First-principles data

According to DFT (PBEsol), cubic NiAl [Pm-3m, no. 221] (in shear on (110) along [1-11], other stresses relaxed) has a shear component of the Cauchy stress at an imposed shear strain of 35% of 9.25 GPa, a shear component of the Cauchy stress at an imposed shear strain of 36.8% of 9.05 GPa and a shear component of the Cauchy stress at an imposed shear strain of 38.5% of 8.77 GPa. According to r2SCAN meta-GGA, an ordered alloy with As substituting for 1 of 8 Si atoms in Si [Fd-3m, no. 227] (neutral Si7As cell of symmetry P-43m, in shear on (111) along [11-2], other stresses relaxed) has a shear component of the Cauchy stress at an imposed shear strain of 1.4% of 0.43 GPa, a shear component of the Cauchy stress at an imposed shear strain of 3.5% of 0.90 GPa, a shear component of the Cauchy stress at an imposed shear strain of 7% of 1.47 GPa, a shear component of the Cauchy stress at an imposed shear strain of 10.5% of 2.05 GPa, a shear component of the Cauchy stress at an imposed shear strain of 14% of 2.65 GPa and a shear component of the Cauchy stress at an imposed shear strain of 17.5% of 3.49 GPa. According to DFT (PBEsol), hexagonal ZrB<sub>2</sub> [P6/mmm, no. 191] (AlB2-type structure, in shear on (0001) along [1-100], other stresses relaxed) has a shear component of the Cauchy stress at an imposed shear strain of 1.4% of 3.73 GPa, a shear component of the Cauchy stress at an imposed shear strain of 3.5% of 9.26 GPa, a shear component of the Cauchy stress at an imposed shear strain of 7% of 18.0 GPa, a shear component of the Cauchy stress at an imposed shear strain of 10.5% of 26.0 GPa, a shear component of the Cauchy stress at an imposed shear strain of 14% of 32.7 GPa and a shear component of the Cauchy stress at an imposed shear strain of 17.5% of 37.9 GPa. At the RPBE level, tetragonal MoSi<sub>2</sub> [I4/mmm, no. 139] (C11b structure, in shear on (001) along [100], other stresses relaxed) shows a shear component of the Cauchy stress at an imposed shear strain of 1.4% of 2.67 GPa, a shear component of the Cauchy stress at an imposed shear strain of 3.5% of 6.65 GPa, a shear component of the Cauchy stress at an imposed shear strain of 7% of 13.0 GPa, a shear component of the Cauchy stress at an imposed shear strain of 10.5% of 18.8 GPa, a shear component of the Cauchy stress at an imposed shear strain of 14% of 24.0 GPa and a shear component of the Cauchy stress at an imposed shear strain of 17.5% of 28.6 GPa. At the RPBE level, TiN [Fm-3m] (in shear on (110) along [001], other stresses relaxed) shows a shear component of the Cauchy stress at an imposed shear strain of 1.4% of 2.29 GPa, a shear component of the Cauchy stress at an imposed shear strain of 3.5% of 5.71 GPa, a shear component of the Cauchy stress at an imposed shear strain of 7% of 11.3 GPa, a shear component of the Cauchy stress at an imposed shear strain of 10.5% of 17.0 GPa, a shear component of the Cauchy stress at an imposed shear strain of 14% of 22.8 GPa and a shear component of the Cauchy stress at an imposed shear strain of 17.5% of 28.7 GPa. According to RPBE, AlN [P63mc] (wurtzite structure, in shear on (0001) along [2-1-10], other stresses relaxed) has a shear component of the Cauchy stress at an imposed shear strain of 1.4% of 1.54 GPa, a shear component of the Cauchy stress at an imposed shear strain of 3.5% of 3.83 GPa, a shear component of the Cauchy stress at an imposed shear strain of 7% of 7.47 GPa, a shear component of the Cauchy stress at an imposed shear strain of 10.5% of 10.7 GPa, a shear component of the Cauchy stress at an imposed shear strain of 14% of 13.5 GPa and a shear component of the Cauchy stress at an imposed shear strain of 17.5% of 15.7 GPa. According to DFT (PBEsol), CoSi2 [Fm-3m] (fluorite-type structure, in shear on (111) along [-1-12], other stresses relaxed) (remark: past the first instability in r2SCAN) has a shear component of the Cauchy stress at an imposed shear strain of 35% of 17.7 GPa, a shear component of the Cauchy stress at an imposed shear strain of 36.8% of 17.6 GPa and a shear component of the Cauchy stress at an imposed shear strain of 38.5% of 12.9 GPa. At the r2SCAN meta-GGA level, WC [P-6m2] (WC-type structure, in shear on (10-10) along [-12-10], other stresses relaxed) shows a shear component of the Cauchy stress at an imposed shear strain of 21% of 41.8 GPa, a shear component of the Cauchy stress at an imposed shear strain of 24.5% of 44.3 GPa, a shear component of the Cauchy stress at an imposed shear strain of 28% of 44.7 GPa and a shear component of the Cauchy stress at an imposed shear strain of 31.5% of 43.5 GPa. At the r2SCAN meta-GGA level, cubic W [Im-3m, no. 229] (in shear on (123) along [11-1], other stresses relaxed) shows a shear component of the Cauchy stress at an imposed shear strain of 21% of 21.3 GPa, a shear component of the Cauchy stress at an imposed shear strain of 22.5% of 21.5 GPa, a shear component of the Cauchy stress at an imposed shear strain of 24.5% of 21.2 GPa and a shear component of the Cauchy stress at an imposed shear strain of 28% of 17.6 GPa. According to RPBE, an ordered alloy with Zn substituting for 1 of 8 Ga atoms in GaAs [F-43m, no. 216] (neutral Ga7ZnAs8 cell of symmetry F-43m, in shear on (111) along [11-2], other stresses relaxed) has a shear component of the Cauchy stress at an imposed shear strain of 1.4% of 0.34 GPa, a shear component of the Cauchy stress at an imposed shear strain of 3.5% of 0.83 GPa, a shear component of the Cauchy stress at an imposed shear strain of 7% of 1.63 GPa, a shear component of the Cauchy stress at an imposed shear strain of 10.5% of 2.39 GPa, a shear component of the Cauchy stress at an imposed shear strain of 14% of 3.06 GPa and a shear component of the Cauchy stress at an imposed shear strain of 17.5% of 3.63 GPa. According to DFT (PBEsol), Ge [Fd-3m] (under a constant hydrostatic tension of 2 GPa, in shear on (111) along [11-2], other stresses relaxed, stress and strain counted from the hydrostatic state) has a shear component of the Cauchy stress at an imposed shear strain of 21% of 4.74 GPa, a shear component of the Cauchy stress at an imposed shear strain of 24.5% of 4.89 GPa, a shear component of the Cauchy stress at an imposed shear strain of 28% of 4.90 GPa, a shear component of the Cauchy stress at an imposed shear strain of 31.5% of 4.85 GPa and a shear component of the Cauchy stress at an imposed shear strain of 35% of 4.68 GPa. At the DFT (PBEsol) level, orthorhombic TiSi<sub>2</sub> [Fddd, no. 70] (C54 structure, axes b < a < c, in shear on (001) along [010], other stresses relaxed) shows a shear component of the Cauchy stress at an imposed shear strain of 1.4% of 1.62 GPa, a shear component of the Cauchy stress at an imposed shear strain of 3.5% of 3.99 GPa, a shear component of the Cauchy stress at an imposed shear strain of 7% of 7.78 GPa, a shear component of the Cauchy stress at an imposed shear strain of 10.5% of 11.4 GPa, a shear component of the Cauchy stress at an imposed shear strain of 14% of 14.8 GPa and a shear component of the Cauchy stress at an imposed shear strain of 17.5% of 17.9 GPa. According to r2SCAN meta-GGA, hexagonal Si<sub>3</sub>N<sub>4</sub> [P6<sub>3</sub>/m, no. 176] (β-Si3N4-type structure, in shear on (11-20) along [0001], other stresses relaxed) has a shear component of the Cauchy stress at an imposed shear strain of 21% of 20.4 GPa, a shear component of the Cauchy stress at an imposed shear strain of 24.5% of 22.7 GPa, a shear component of the Cauchy stress at an imposed shear strain of 26.2% of 23.6 GPa and a shear component of the Cauchy stress at an imposed shear strain of 28% of 23.8 GPa. According to r2SCAN meta-GGA, MgO [Fm-3m] (in shear on (110) along [1-10], other stresses relaxed) has a shear component of the Cauchy stress at an imposed shear strain of 1.4% of 1.55 GPa, a shear component of the Cauchy stress at an imposed shear strain of 3.5% of 3.84 GPa, a shear component of the Cauchy stress at an imposed shear strain of 7% of 7.40 GPa, a shear component of the Cauchy stress at an imposed shear strain of 10.5% of 10.4 GPa and a shear component of the Cauchy stress at an imposed shear strain of 14% of 12.8 GPa. At the r2SCAN meta-GGA level, cubic C [Fd-3m, no. 227] (in shear on (001) along [110], other stresses relaxed) (remark: past the first instability in r2SCAN) shows a shear component of the Cauchy stress at an imposed shear strain of 21% of 93.7 GPa, a shear component of the Cauchy stress at an imposed shear strain of 21.5% of 93.4 GPa, a shear component of the Cauchy stress at an imposed shear strain of 21.9% of 91.9 GPa and a shear component of the Cauchy stress at an imposed shear strain of 22.3% of 91.7 GPa. At the r2SCAN meta-GGA level, hexagonal TaN [P-6m2, no. 187] (WC-type structure, in shear on (10-10) along [0001], other stresses relaxed) shows a shear component of the Cauchy stress at an imposed shear strain of 15.4% of 27.5 GPa, a shear component of the Cauchy stress at an imposed shear strain of 17.5% of 26.9 GPa and a shear component of the Cauchy stress at an imposed shear strain of 21% of 24.4 GPa.